{"compound": "antifluorite dimagnesium carbide", "method": "LDA", "remark": "doubtful: the pseudopotential, basis or grid may have caused an error", "computed direct gap Eg,dir [eV]": 1.936}
{"compound": "Sr3NF3", "space_group": "Pm-3m", "method": "HSE12", "computed direct gap Eg,dir [eV]": 2.584}